| compound | symmetry | system | method | remark | result |
|---|---|---|---|---|---|
| CoPt2NiSi4 | Pm, #6 | external pressure of 1.5 GPa | rev-vdW-DF2 | - | density of states within about 0.2 eV of the Fermi level 0.297 states/eV per atom |
| niobium disulfide | - | two-dimensional crystal | r2SCAN | - | density of states within about 0.2 eV of the Fermi level 0.939 states/eV per atom; mean in-plane Young's modulus of the sheet 93.04 N/m |
| VW | I41/amd, #141 | (001)-plane biaxial strain: -4.5%, cell clamped out of plane | PBEsol | - | density of states within about 0.2 eV of the Fermi level 0.733 states/eV per atom; energy relative to the unstrained cell 120.5 meV/atom; mean in-plane stress, positive in tension -33.25 GPa |
| rock-salt hafnium nitride | - | - | PBE | - | density of states within about 0.2 eV of the Fermi level 0.314 states/eV per atom; mean Fermi velocity 10.65 10⁵ m/s |
| C54-titanium disilicide | - | - | LAK | - | density of states within about 0.2 eV of the Fermi level 0.331 states/eV per atom |
| FeBiI | Pmn21 | -0.75% uniaxial strain along [001] | PBEsol | - | density of states within about 0.2 eV of the Fermi level 0.757 states/eV per atom; spin polarisation near the Fermi level -48.75 %; largest spin moment on one atom 1.823 μB |
| CoCu | R-3m, #166 | - | LAK | - | density of states within about 0.2 eV of the Fermi level 0.429 states/eV per atom; mean Fermi velocity 5.895 10⁵ m/s; spin polarisation near the Fermi level -36.93 %; largest spin moment on one atom 2.013 μB |
| SmCo2Al3 | P6/mmm, #191 | - | r2SCAN | doubtful: the run may have ended in a false, metastable or unconverged electronic or spin state | density of states within about 0.2 eV of the Fermi level 1.760 states/eV per atom; spin polarisation near the Fermi level 37.06 %; largest spin moment on one atom 5.325 μB |
| ScTiO3 | R-3c, #167 | fixed ScYO3 cell | PW91 | - | density of states within about 0.2 eV of the Fermi level 0.764 states/eV per atom; spin polarisation near the Fermi level 100 %; largest spin moment on one atom 0.946 μB |
| Ge | - | sheet | LDA | - | density of states within about 0.2 eV of the Fermi level 0.123 states/eV per atom |
| WReO6 | P4/mmm | +1.5% biaxial strain in the (001) plane | PBE | - | density of states within about 0.2 eV of the Fermi level 0.178 states/eV per atom; energy relative to the unstrained cell 11.58 meV/atom; mean in-plane stress, positive in tension 8.909 GPa |
| RuNiSi4 | R-3m, #166 | external pressure of 9 GPa | PBEsol | - | density of states within about 0.2 eV of the Fermi level 0.323 states/eV per atom |
| CoPd3GeSi3 | Pm, #6 | +1% isotropic strain within the (001) plane | PBEsol | - | density of states within about 0.2 eV of the Fermi level 0.283 states/eV per atom; energy relative to the unstrained cell 2.018 meV/atom; mean in-plane stress, positive in tension 2.358 GPa |
| beta-NiZn | Pm-3m, #221 | - | PBE | - | density of states within about 0.2 eV of the Fermi level 0.593 states/eV per atom; mean Fermi velocity 4.720 10⁵ m/s |
| WReSe3Te | P3m1, #156 | - | rev-vdW-DF2 | - | density of states within about 0.2 eV of the Fermi level 0.536 states/eV per atom; spin polarisation near the Fermi level 10.75 %; largest spin moment on one atom 0.293 μB |
| MoP | P-6m2 | +2.4% biaxial strain in the (0001) plane, other dimensions held | PBEsol | - | density of states within about 0.2 eV of the Fermi level 0.443 states/eV per atom; mean Fermi velocity 5.638 10⁵ m/s; energy relative to the unstrained cell 23.41 meV/atom; mean in-plane stress, positive in tension 10.67 GPa |